First-principles data

ωB97M-V on a saddle from the learned potential OrbMol-v2 run on homogeneous gas reaction WO2Cl2 + BCl3 → WO(BCl2O)Cl3 (addition route) (remark: not checked against measurements; DFT didn't confirm this saddle) finished: transition-state electronic energy relative to the separated reactants (singlet path) = -4.5 kJ/mol
HSE06 hybrid DFT run on polar orthorhombic (Pca21) ZrO2 with Gd on 12.5% of the cation sites and F on 6.25% of the anion sites, fully relaxed, single Zr28Gd4O60F4 SQS (remark: not checked against measurements) finished: mean optical permittivity = 4.47
GGA-PBEsol run on polar orthorhombic (Pca21) ZrO2 with Se on 6.25% of the anion sites, stress-free, Zr32O60Se4 cell (remark: not checked against measurements) finished: lattice constant a = 5.332 Å, lattice constant b = 5.123 Å, lattice constant c = 5.163 Å
GGA-PBEsol run on Mo in Im-3m, #229, randomly distributed substitutional Al on Mo sites, 6.0 for every 100 atomic sites of the perfect crystal finished: typical distance from Al to the nearest Al = 3.21 Å, typical distance from Al to the nearest Mo = 2.71 Å, typical distance from Mo to the nearest Mo = 2.67 Å
r2SCAN+rVV10 run on Si0.5Ge0.5(100) (2×1) reconstruction with one H on each atom of the dimers, etch step (*Ge)2(*GeH)SiF + HF(g) + H2O(g) → (*Ge)2SiF2 + *GeH2 + H2O(g) (HF breaking the Si-Ge dimer bond, with H2O as the proton's relay), site with one Si atom initially bonded to one F (1.61 Å) and three Ge (2.38, 2.39, 2.45 Å), 1.22 nm² surface cell (remark: one random arrangement of the alloy; the saddle covers only a later part of the step) finished: zero-point correction to the activation barrier (from the adsorbed state) = -0.04 eV, zero-point correction to the transition-state energy (relative to the separated reactants) = 0.13 eV
r2SCAN molecular dynamics run on one-layer-thick 2D MoS2, one impact of a neutral 25 eV Ar atom, incident along the normal, aimed at a point 0.1 Å from the highest Mo atom, on a line that passes 1.77 Å from S at the top and 1.80 Å from S at the top, slab at 0 K, depths below the host's highest atom, negative above it (remark: one trajectory, not a mean) finished: gain in potential energy (at 48.4 fs) = 14.73 eV, gain in potential energy (at 66.3 fs) = 14.42 eV, gain in potential energy (at 81.7 fs) = 16.09 eV, gain in potential energy (at 96.1 fs) = 16.00 eV, gain in potential energy (at 110 fs) = 13.21 eV, gain in potential energy (at 123.7 fs) = 10.11 eV
transition-state theory on r2SCAN+rVV10 run on bare W(110) surface, reaction HfI4 → HfI3* + I* at a full inhibitor layer of butylphosphonic acid (bound by BuPO3H2 → PC4H10O3* + ½ H2; 5.4 per nm²), 1.48 nm² periodic slab, gas held at 10 Pa (remark: not checked against measurements; from a constrained structure, not a true saddle; with estimated vibrations) finished: log10 of the prefactor of the reaction from the adsorbed state in s⁻¹ (250 °C) = 12.1, log10 of the rate constant of the reaction from the adsorbed state in s⁻¹ (250 °C) = -65.0
r2SCAN meta-GGA run on Ca/Ge co-substituted wurtzite GaN with cation-site fractions of 16.7% Ca and 16.7% Ge, no applied stress, one SQS realization with cell contents Ga32Ca8Ge8N48, uniformly poled (one domain) (remark: not checked against measurements) finished: piezoelectric constant e33 = 0.77 C/m², piezoelectric constant e31 = -0.42 C/m², piezoelectric constant e15 = -0.29 C/m², piezoelectric constant e31,f of a clamped film = -0.69 C/m²
a collision-limit estimate on PBE0-D3(BJ) run on gas-phase reaction MoCl2(OH)3 → MoCl2(OH)2 + OH (remark: not checked against measurements) finished: log10 of an upper bound on the high-pressure rate constant in s⁻¹ (200 °C) = -13.0, log10 of an upper bound on the high-pressure rate constant in s⁻¹ (300 °C) = -7.5, log10 of an upper bound on the high-pressure rate constant in s⁻¹ (400 °C) = -3.7
DD-PBE0 run on Cl_O defect in a-In-Ga-Zn-O with a cation ratio of In:Ga:Zn = 5:1:6, on O site, pre-defect bond distances to Ga/In/In = 1.84/2.06/2.16 Å, EC − EF = 0, w.r.t. ½Cl2 and ½O2 (remark: a learned potential made the glass; not checked against measurements; one site in one model) finished: formation energy (charge +1) = 2.19 eV
r2SCAN meta-GGA run on NiSi in Pnma, #62, vacancy-assisted cobalt migration, Si sublattice, paired with V_Si, lattice parameters b < a < c finished: Bader charge of Co (in the lowest state) = 0.27 e, magnetic moment of Co (in the lowest state) = 1.87 μB, relaxation volume (in the lowest state) = -5.9 Å³, shortest Co-Ni distance (in the lowest state) = 2.38 Å, shortest Co-Si distance (in the lowest state) = 2.50 Å
r2SCAN meta-GGA run on monoclinic HfO2 in P21/c, Sn on Hf's site, net spin 1 μB at charge -1 and 0 μB at charge -2 (remark: one charge is never the lowest (negative U); this method missed its lab check) finished: transition level above valence band (-1/-2) = 3.63 eV, transition level below conduction band (-1/-2) = 0.95 eV
ωB97M-V/C-PCM//B3LYP-D4 run on Si-N bond breaking by acid hydrolysis (H3O⁺, aqueous) in the Si(NH2)3-NHBH2 cluster model of SiBN, 1 M etchant, 3 more waters treated explicitly, associative channel (remark: this method missed its lab check) finished: Gibbs energy of the third intermediate relative to the separated reactants (adduct, 25 °C) = -106.0 kJ/mol, Gibbs energy of the fourth transition state relative to the separated reactants (Si-N breaks and 3 H transfers, 25 °C) = 32.2 kJ/mol, Gibbs energy of the product complex relative to the separated reactants (25 °C) = -126.5 kJ/mol
r2SCAN meta-GGA run on α-quartz SiO2, interstitial zinc diffusion, path: the lowest for long-range travel along one line, charge +2 (remark: not checked against measurements) finished: migration barrier at a hydrostatic volume change of -1.5% = 0.066 eV, migration barrier at a hydrostatic volume change of +1.5% = 0.081 eV, migration barrier at -2% biaxial strain in the (001) plane = 0.076 eV, migration barrier at +2% biaxial strain in the (001) plane = 0.072 eV, migration barrier at -1% strain under uniaxial stress along [100] in the most favourable orientation = 0.055 eV, migration barrier at +1% strain under uniaxial stress along [100] in the most favourable orientation = 0.084 eV
scalar-relativistic MP2 run on P + Ba system (two neutral atoms in free space), energies in the center-of-mass system, collision at zero impact parameter, lowest state found (remark: not checked against measurements) finished: distance of closest approach (at 1 eV) = 2.039 Å, distance of closest approach (at 3 eV) = 1.914 Å, distance of closest approach (at 30 eV) = 1.439 Å, distance of closest approach (at 100 eV) = 1.135 Å, distance of closest approach (at 300 eV) = 0.836 Å
HSE06 hybrid DFT run on interstitial H in the SiO2/Si(111) interface region, 1.2 Å from interface 2 in a-SiO2, bonded to 1 O for q = +1 and to 1 Si for q = -1 (remark: one site in one model; this method missed its lab check) finished: transition level above valence band of Si (+1/-1) = 0.73 eV, transition level below conduction band of Si (+1/-1) = 0.39 eV, transition level above valence band of amorphous SiO2 (+1/-1) = 4.37 eV, transition level below conduction band of amorphous SiO2 (+1/-1) = 3.11 eV